DFT results

A neutral O interstitial in Co2Pt2Ni3 (C2/m) (28-atom cell) was studied in DFT-PBEsol, where its density of states within about 0.4 eV of the Fermi level equals 1.231 states/eV per atom, its spin polarisation near the Fermi level equals -48.96 %, its net spin moment of the cell equals 24.77 μB and its largest spin moment on one atom equals 1.833 μB.
Within vdW-DF2, silver on the copper site (AgCu) in BaCuBi (P-6m2) (sublattice concentration 1/8) (remark: doubtful: it includes the strain energy of another functional's geometry) is found to have a substitution energy of -0.21 eV.